* monolayer hexagonal BN (h-BN), freestanding, one impact of a neutral 25 eV F atom, incident along the normal, on a line that passes 0.71 Å from B at the top and 0.73 Å from N at the top, slab at 0 K: r²SCAN molecular dynamics (remark: one trajectory, not a mean) kinetic energy of all atoms neither sputtered nor reflected at the end of the run (449 fs) 7.10 eV, rise in the system's potential energy when the run ends at 449 fs 6.67 eV, accumulated damping loss E_damp to the surrounding solid at the last time step (t = 449 fs) 11.37 eV